DFT results

Crystal, Symmetry, Functional, Result
La6MoO12, R-3, GW (G₀W₀@r²SCAN), calculated Eg^dir 4.18 eV; quasi-particle pole strength at the valence band top 0.75; quasiparticle residue at the bottom of the conduction band 0.76; calculated SOC-corrected band gap 4.15 eV; calculated minimum vertical band gap in the presence of SOC 4.15 eV
LiNpO2(PO4), P-1, r²SCAN+U, magnitude of the spin contribution to the neptunium magnetic moment in the presence of SOC 0.73 Bohr magnetons; total spin magnetic moment with spin-orbit coupling 0.93 μB per formula unit
NaInGa2I4, P2/m, HSE06, calculated band gap 1.53 eV
Rb3SmY2Se6, C2/m, r²SCAN+rVV10, E_form -2.04 eV atom⁻¹